At the r²SCAN level, In8N3As4P in No. 156 shows a formation energy of -0.1 eV/atom. According to PBEsol, Sn5Se4Te in No. 71 has a formation energy of -0.4 eV/atom.